Simulation summary

Compound	Symmetry	Case	Functional	Result
delafossite copper aluminum oxide	#166	+1.6% uniaxial strain along [11-20], other dimensions held	AM05	strain energy 2.370 meV atom⁻¹; uniaxial stress σ (positive in tension) 4.694 GPa
monoclinic Cd₄Hg₂S₃TeSe₂	#8	-	GW (G0W0 from r2SCAN)	theoretical bandgap energy 0.7 eV